Computed values

Ru2Co2NiAl5 (Amm2)
functional: DFT (r2SCAN)
calculated energy band gap: 0.00 eV

UNi3Pt2 (Imm2)
functional: MACE-MPA-0 (machine-learned potential)
maximum zone-centre phonon frequency ω_max of the modelled cell: 299.3 1/cm
enthalpy of mixing ΔH_mix from the F-43m end members UPt5 and UNi5: -6.794 meV/atom

Mg7Zn (P-6m2)
functional: rVV10
remark: doubtful
density of states within about 0.4 eV of the Fermi energy: 0.339 states/eV per atom

Cd5S3Se2 (C2)
functional: r2SCAN+D3(BJ)
calculated largest spacing between adjacent energy levels near the Fermi level: 1.343 eV
calculated gap between the highest occupied and lowest unoccupied levels: 1.343 eV

SrAgCu (I-4m2)
functional: HISS
calculated energy band gap: 0.00 eV

KNa2YBr5Cl (P1)
functional: DFT (r2SCAN)
calculated energy band gap: 5.06 eV

MgScTi4Ni6 (I4/mmm)
functional: optB88-vdW
density of states within about 0.4 eV of the Fermi energy: 1.052 states/eV per atom

ferric chloride (FeCl3) (P1)
functional: BEEF-vdW
maximum spin magnetic moment on a single atom: 3.657 Bohr magnetons
observed: FeCl3 (R-3): ordered moment = 4.3 μB (for Fe, 4.2 K)

Ge3Si (010) surface (Pmm2), 19.5 Å film, hydrogen-capped
functional: DFT (r2SCAN)
calculated energy band gap: 0.56 eV

Cs2Ga3 (I4/mmm)
functional: r2SCAN+SOC
remark: doubtful: it includes the strain energy of another functional's geometry
formation enthalpy: -0.22 eV atom⁻¹

Sr3HfAl2O9 (P-3m1)
functional: hybrid DFT (HSE06)
B_0: 163 GPa

cotunnite HfO2 (Pnma), (010) surface, 9.9 Å film
functional: DFT-PBEsol
EA: 3.58 eV
observed: HfO2 (phase not stated): electron affinity = 2.5 eV